Simulation summary

With r2SCAN, we obtain for tetragonal La2Pt4AlSn3 (space group P-4m2) a ratio of absorption cross-section to particle volume for a small sphere suspended in water at wavelengths of 400 to 700 nm of 23 μm²/μm³ and a ratio of absorption cross-section to particle volume for a small sphere suspended in water at wavelengths of 700 to 1350 nm of 7.7 μm²/μm³.

With r2SCAN, we obtain for tetragonal LaIrP (space group I4_1md) a ratio of absorption cross-section to particle volume for a small sphere suspended in water at wavelengths of 400 to 700 nm of 15 μm²/μm³ and a ratio of absorption cross-section to particle volume for a small sphere suspended in water at wavelengths of 700 to 1350 nm of 5.8 μm²/μm³.